Calculated properties

optB88-vdW gives a N dopant on a Se site (site 4 of 8) in monoclinic WTiMo2Se8 (Cm, #8) (1 in 16) (remark: doubtful: the cells may differ in a second way, such as a distortion that only some of them made, so their differences needn't come from the stated change) a density of states within about 0.4 eV of the Fermi level of 0.297 states/eV per atom.
r2SCAN gives BaIn2S2Se2 (Cccm) a computed widest gap near the Fermi level of 2.525 eV and a computed gap between filled and empty levels of 2.525 eV.
HSE06 predicts that a neutral Zr vacancy in Zr2Zn3 (P4/mbm) (30-atom cell, Zr-rich) (remark: doubtful: it includes the strain energy of another functional's geometry) has a defect formation energy of 3.65 eV.
HISS predicts that the hexagonal HfAuZn4 (11-20) surface (P6/mmm, #191) (8.6 Å film) has a density of states within about 0.2 eV of the Fermi level of 0.346 states/eV per atom.
HSE06 gives monoclinic ordered Cs0.5K0.5ScTe2 (C2/m, #12) a computed band gap of 1.65 eV.
r2SCAN gives orthorhombic CdHg2S3 (Cmc21, #36) a mean electron mass of 0.05 m_e.
MS-PBEl gives orthorhombic TiWB2 (Pmc21, #26) a density of states within about 0.2 eV of the Fermi level of 0.183 states/eV per atom.
optB88-vdW predicts that TiFeAs (P-62m) (remark: doubtful: it includes the strain energy of another functional's geometry) has an energy of formation of -0.59 eV/atom.
r²SCAN+D3(BJ) gives monoclinic Te6AsP7 (Pm, #6) (remark: doubtful: it includes the strain energy of another functional's geometry) an energy of mixing from Te3As4 and Te3P4 in the R-3m structure of -11.92 meV/atom.
HSE06 predicts that the hexagonal Mg3Y3Au2Cu (10-10) surface (P-62m, #189) (6.5 Å film) (remark: doubtful: it includes the strain energy of another functional's geometry) has a surface energy of 1.25 J/m2.
r²SCAN+SOC predicts that the (100) surface of Cu3Sn (I4/mmm) (9.6 Å film) has a density of states within about 0.2 eV of the Fermi level of 0.288 states/eV per atom.
PBEsol predicts that neutral interstitial H in rhombohedral CdS (R3m, #160) (24-atom cell) (remark: doubtful: the moment doesn't fit the electron count, so bands are partly filled on this k-mesh) has a net spin moment of the cell of 0.630 μB and a largest spin moment on one atom of 0.086 μB.